Calculated properties

HfNbMo2 (space group P4/mmm) / HISS+SOC / density of states within about 0.2 eV of the Fermi energy 0.901 states/eV per atom / average band velocity magnitude at EF 5.115 10⁵ m/s
HfMg2Zn3 (space group P4/mmm) / DFT (PBEsol) / density of states within about 0.2 eV of the Fermi energy 0.370 states/eV per atom / Hill shear modulus 43.39 GPa / modulus of elasticity (Hill average) 108.7 GPa / second-order elastic constant C11 105.2 GPa / second-order elastic constant C12 64.37 GPa / second-order elastic constant C13 55.14 GPa
C3VW2 (space group Cm) / HSE06 hybrid DFT / density of states within about 0.2 eV of the Fermi energy 0.459 states/eV per atom
Al2LaPt2 (space group P4/mmm), same cell size and shape as LaPt2Zn2 / DFT (PBEsol) / density of states within about 0.2 eV of the Fermi energy 0.608 states/eV per atom / Drude ħω_p (rms average over x, y and z) 5.871 eV / in-plane Drude plasma frequency 6.640 eV / unscreened plasma frequency along c 3.901 eV / ρ0λ averaged over transport directions 9.416 10⁻¹⁶ Ω m² / product of resistivity and electron mean free path in the ab plane 7.589 10⁻¹⁶ Ω m²
Mg2VTaN4 (space group P2/m), on the lattice of Mg2TiTaN4 / vdW-DF-cx / density of states within about 0.2 eV of the Fermi energy 0.356 states/eV per atom / DOS spin polarization near EF 50.95 % / largest on-site spin moment 1.198 μB
PdRuSc2 (space group P4/mmm) / HSE06 hybrid DFT (remark: doubtful) / density of states within about 0.2 eV of the Fermi energy 0.213 states/eV per atom
V2CGe (space group R-3m) / HSE06 hybrid DFT / density of states within about 0.2 eV of the Fermi energy 0.686 states/eV per atom / average band velocity magnitude at EF 4.406 10⁵ m/s
Nb4CN (space group Cmmm), on the lattice of Hf4CN / r2SCAN meta-GGA / density of states within about 0.2 eV of the Fermi energy 0.733 states/eV per atom
ordered PtSe1.5Te0.5 (space group P3m1), uniaxially strained by -2% along [1-100] / r²SCAN+rVV10 / density of states within about 0.2 eV of the Fermi energy 0.249 states/eV per atom
Pt6CdAg3 (space group Pm), +1.5% biaxial strain in the (010) plane / HSE12s / density of states within about 0.2 eV of the Fermi energy 0.419 states/eV per atom / mean in-plane stress σ∥ (positive = tensile) 4.732 GPa
CN2Nb2Ta2 (space group Imm2) / DFT (PBEsol) / density of states within about 0.2 eV of the Fermi energy 0.442 states/eV per atom / Hill shear modulus 161.5 GPa / modulus of elasticity (Hill average) 410.7 GPa / ν (Hill average) 0.271 / isotropic aggregate VP 6.617 km s⁻¹ / polycrystalline shear wave velocity 3.706 km s⁻¹
Au2Nb (space group P6/mmm) / r2SCAN meta-GGA / density of states within about 0.2 eV of the Fermi energy 0.303 states/eV per atom / average band velocity magnitude at EF 6.264 10⁵ m/s